Computed values

Within r2SCAN+rVV10, a substitutional strontium impurity at the tungsten site in 2H-tungsten diselenide (remark: this charge state isn't settled) is found to have a strontium Bader net charge at a total defect charge of 0 of 1.28 e, a strontium Bader net charge at a total defect charge of -1 of 1.26 e and a strontium Bader net charge at a total defect charge of -3 of 1.22 e. Within r2SCAN, a substitutional strontium impurity at the magnesium site in rock-salt magnesium oxide is found to have a strontium Bader net charge at a total defect charge of 0 of 1.44 e. Within r2SCAN, a substitutional strontium impurity at the hafnium site in monoclinic hafnia is found to have a strontium Bader net charge at a total defect charge of +2 of 1.63 e, a strontium Bader net charge at a total defect charge of 0 of 1.58 e and a strontium Bader net charge at a total defect charge of -2 of 1.57 e. A strontium substitutional in diamond cubic silicon in Fd-3m was studied in r2SCAN (remark: may be far off, from a poor partition), where its strontium Bader net charge at a total defect charge of +2 equals 1.34 e, its strontium Bader net charge at a total defect charge of +1 equals 1.30 e, its strontium Bader net charge at a total defect charge of 0 equals 1.27 e and its strontium Bader net charge at a total defect charge of -1 equals 1.30 e. Sr on Ge's site in GeSi3 in P-4m2 (an ordered alloy) was studied in r2SCAN (remark: may be far off, from a poor partition), where its strontium Bader net charge at a total defect charge of 0 equals 1.35 e, its strontium Bader net charge at a total defect charge of -1 equals 1.36 e and its strontium Bader net charge at a total defect charge of -2 equals 1.36 e. Within r2SCAN, a substitutional strontium impurity at the barium site in rhombohedral BTO in R3m (remark: this charge state isn't settled) is found to have a strontium Bader net charge at a total defect charge of +2 of 1.65 e.